Simulation summary

Ti2W11Al5 intermetallic (P2/m) by DFT (r2SCAN) => calculated density 13.18 g cm⁻³, energy relative to competing phases 170 meV per atom, cohesive energy E_c 6.39 eV per atom, D(E_F) 0.71 per eV per atom
Zr16Au17In15 intermetallic (I-43m) by DFT (r2SCAN) => calculated density 10.04 g cm⁻³, energy relative to competing phases 33 meV per atom, cohesive energy E_c 4.44 eV per atom, D(E_F) 0.41 per eV per atom
CaLa8Ru27Si17C (Cm) by DFT (r2SCAN) => calculated density 8.18 g cm⁻³, energy relative to competing phases 119 meV per atom, cohesive energy E_c 6.00 eV per atom, D(E_F) 0.35 per eV per atom
Sc3SbTe (Pnma) by DFT (PBEsol) => calculated density 5.47 g cm⁻³, energy relative to competing phases 34 meV per atom, D(E_F) 1.00 per eV per atom
copper oxide Cu2O (C2/m) by r2SCAN+U+rVV10 => calculated density 6.13 g cm⁻³ [measured: Cu2O (cubic, Pn-3m): density 6 g/cm³]
CaIr2Al2 intermetallic (I4/mmm) by DFT (r2SCAN) => calculated density 8.77 g cm⁻³, energy relative to competing phases 58 meV per atom, cohesive energy E_c 5.51 eV per atom, D(E_F) 0.35 per eV per atom
copper selenide Cu2Se (Pnnm) by r2SCAN+rVV10 => calculated density 6.98 g cm⁻³, energy relative to competing phases 74 meV per atom, cohesive energy E_c 3.72 eV per atom, D(E_F) 0.02 per eV per atom [measured: Cu2Se (berzelianite, Fm-3m): density 6.835 g/cm³ (X-ray); Cu2Se (phase not stated): cohesive energy 3.34 eV per atom (heats of formation)]
Zr3SeS (P4/nmm) by r2SCAN+D4 => calculated density 6.16 g cm⁻³, D(E_F) 0.342 per eV per atom